Simulation summary

At the r2SCAN+U shifted to the HSE06 gap level, nickelblödite (Na2Ni(SO4)2·4H2O) shows a direct absorption onset at α = 1 μm⁻¹ of 6.31 eV, a calculated energy difference ΔE (absorption onset minus band gap) of 0.21 eV, a direct absorption onset at α = 10 μm⁻¹ of 6.49 eV, an α_direct at λ = 589 nm of 0.00 per μm and a theoretical maximum power conversion efficiency of a 0.5 μm thick solar cell from direct absorption of 0.0 %. According to r2SCAN+rVV10 shifted to the HSE06 gap, orthorhombic metaboric acid (H3B3O6) has a direct absorption onset at α = 1 μm⁻¹ of 8.70 eV, a calculated energy difference ΔE (absorption onset minus band gap) of 0.46 eV, a direct absorption onset at α = 10 μm⁻¹ of 9.95 eV, an α_direct at λ = 589 nm of 0.00 per μm and a theoretical maximum power conversion efficiency of a 0.5 μm thick solar cell from direct absorption of 0.0 %. At the r2SCAN+U shifted to the HSE06 gap level, SrNi2F8 (space group C2, #5) shows a direct absorption onset at α = 1 μm⁻¹ of 2.94 eV, a calculated energy difference ΔE (absorption onset minus band gap) of 0.08 eV, a direct absorption onset at α = 10 μm⁻¹ of 3.55 eV, an α_direct at λ = 589 nm of 0.00 per μm and a theoretical maximum power conversion efficiency of a 0.5 μm thick solar cell from direct absorption of 5.1 %. At the r2SCAN+U shifted to the HSE06 gap level, NaMgUBr6 (space group P-31c, #163) shows a direct absorption onset at α = 1 μm⁻¹ of 3.03 eV, a calculated energy difference ΔE (absorption onset minus band gap) of 0.00 eV, a direct absorption onset at α = 10 μm⁻¹ of 3.37 eV, an α_direct at λ = 589 nm of 0.00 per μm and a theoretical maximum power conversion efficiency of a 0.5 μm thick solar cell from direct absorption of 3.9 %. At the r2SCAN+rVV10 shifted to the HSE06 gap level, C22H28MgN2O10 (space group P-1, #2) shows a direct absorption onset at α = 1 μm⁻¹ of 3.66 eV, a calculated energy difference ΔE (absorption onset minus band gap) of 0.07 eV, a direct absorption onset at α = 10 μm⁻¹ of 3.66 eV, an α_direct at λ = 589 nm of 0.00 per μm and a theoretical maximum power conversion efficiency of a 0.5 μm thick solar cell from direct absorption of 0.6 %. At the r2SCAN+rVV10 shifted to the HSE06 gap level, KNb2Cl11 (space group P-1) shows a direct absorption onset at α = 1 μm⁻¹ of 3.46 eV, a calculated energy difference ΔE (absorption onset minus band gap) of 0.29 eV, a direct absorption onset at α = 10 μm⁻¹ of 3.65 eV, an α_direct at λ = 589 nm of 0.00 per μm and a theoretical maximum power conversion efficiency of a 0.5 μm thick solar cell from direct absorption of 1.5 %. According to r2SCAN+rVV10 shifted to the HSE06 gap, ThI2Cl2 (space group C2/m, #12) has a direct absorption onset at α = 1 μm⁻¹ of 3.86 eV, a calculated energy difference ΔE (absorption onset minus band gap) of 0.16 eV, a direct absorption onset at α = 10 μm⁻¹ of 4.14 eV, an α_direct at λ = 589 nm of 0.00 per μm and a theoretical maximum power conversion efficiency of a 0.5 μm thick solar cell from direct absorption of 0.2 %. At the r2SCAN shifted to the HSE06 gap level, Cs2BaNb2O7 (space group C2/m, #12) shows a direct absorption onset at α = 1 μm⁻¹ of 4.52 eV, a calculated energy difference ΔE (absorption onset minus band gap) of 1.11 eV, a direct absorption onset at α = 10 μm⁻¹ of 4.81 eV, an α_direct at λ = 589 nm of 0.00 per μm and a theoretical maximum power conversion efficiency of a 0.5 μm thick solar cell from direct absorption of 0.0 %. At the r2SCAN+U shifted to the HSE06 gap level, Sr3Fe2TeO9 (space group P-3m1) shows a direct absorption onset at α = 1 μm⁻¹ of 4.18 eV, a calculated energy difference ΔE (absorption onset minus band gap) of 0.15 eV, a direct absorption onset at α = 10 μm⁻¹ of 4.32 eV, an α_direct at λ = 589 nm of 0.00 per μm and a theoretical maximum power conversion efficiency of a 0.5 μm thick solar cell from direct absorption of 0.0 %. According to r2SCAN shifted to the HSE06 gap, Ag2PbP2O7 (space group P-1, #2) has a direct absorption onset at α = 1 μm⁻¹ of 4.46 eV, a calculated energy difference ΔE (absorption onset minus band gap) of 0.47 eV, a direct absorption onset at α = 10 μm⁻¹ of 5.87 eV, an α_direct at λ = 589 nm of 0.00 per μm and a theoretical maximum power conversion efficiency of a 0.5 μm thick solar cell from direct absorption of 0.0 %. At the r2SCAN+rVV10 shifted to the HSE06 gap level, C2H4N2O4 (space group P-1, #2) shows a direct absorption onset at α = 1 μm⁻¹ of 5.71 eV, a calculated energy difference ΔE (absorption onset minus band gap) of 0.07 eV, a direct absorption onset at α = 10 μm⁻¹ of 6.08 eV, an α_direct at λ = 589 nm of 0.00 per μm and a theoretical maximum power conversion efficiency of a 0.5 μm thick solar cell from direct absorption of 0.0 %. At the r2SCAN shifted to the HSE06 gap level, ordered Rb0.6Li0.4F (space group I4/mmm, #139) shows a direct absorption onset at α = 1 μm⁻¹ of 8.44 eV, a calculated energy difference ΔE (absorption onset minus band gap) of 0.20 eV, a direct absorption onset at α = 10 μm⁻¹ of 9.73 eV, an α_direct at λ = 589 nm of 0.00 per μm and a theoretical maximum power conversion efficiency of a 0.5 μm thick solar cell from direct absorption of 0.0 %.